Computed values

1. GaAl4PAs4 [Imm2]: DFT-PBEsol calculated Eg 1.34 eV